Computed values

formula & symmetry & theory & E$_{form}$ [eV per atom] \\
\hline
rhombohedral Au$_{2}$InSnSb$_{2}$ & R3m & PET-OMat-S (machine-learned potential) & -0.09 \\